HSEsol predicts that a neutral Nb vacancy (next to 1 Ge and 13 Nb) in Nb8Ge (Fmmm) (36-atom cell) has a DOS near E_F (about ±0.4 eV) of 0.770 states/eV per atom.

HISS predicts that an In-for-Pd substitution (11-fold site) in Pd2Ge (P31m) (1 in 18) has a DOS near E_F (about ±0.4 eV) of 0.160 states/eV per atom.

DFT-HSE06 predicts that the neutral Ag vacancy in AuAg2Sn (P4/mmm) (32-atom cell) has a DOS near E_F (about ±0.4 eV) of 0.280 states/eV per atom.

DFT-r2SCAN gives Ta substituting for Zr (site 1 of 2) in ScHfZr6 (P-6m2) (1 in 18) a DOS near E_F (about ±0.4 eV) of 0.863 states/eV per atom.

SOGGA predicts that a Pt-for-Ni substitution (site 2 of 3) in MnFe5Ni6 (P4/mmm) (8.33% Pt) has a DOS near E_F (about ±0.4 eV) of 0.933 states/eV per atom, a spin polarization near the Fermi level of -8.23 %, a total magnetic moment per cell of 35.66 μB and a maximum spin magnetic moment on a single atom of 2.589 μB.

TM gives a Pt-for-Au substitution in Ca5Au2Sn (Fmmm) (1 in 8) a DOS near E_F (about ±0.4 eV) of 0.636 states/eV per atom.

DFT (LDA) predicts that a Pt-for-Pd substitution (next to 2 Al, 7 Pd and 4 Sc) in Sc2Pd5Al (Pbam) (1 in 20) has a DOS near E_F (about ±0.4 eV) of 0.530 states/eV per atom.

GAM gives a neutral Al vacancy (next to 6 Al, 4 Ir and 4 Pt) in Ir2PtNiAl4 (P4mm) (32-atom cell) a DOS near E_F (about ±0.4 eV) of 0.347 states/eV per atom.

DFT-PBEsol predicts that a Sb-for-Ge substitution (5-fold site) in Y2Cu4AlGe3 (C222) (1 in 9) has a DOS near E_F (about ±0.4 eV) of 0.311 states/eV per atom.

DFT-PBEsol predicts that Ir2AuZn3 (Cmmm) has a DOS near E_F (about ±0.4 eV) of 0.237 states/eV per atom.

OFR2 predicts that Cu12As4PS15 (Cm) has a DOS near E_F (about ±0.4 eV) of 0.278 states/eV per atom.

BEEF-vdW gives Te substituting for Bi in In3Bi3Se8 (R-3m) (1 in 6) a DOS near E_F (about ±0.4 eV) of 0.255 states/eV per atom.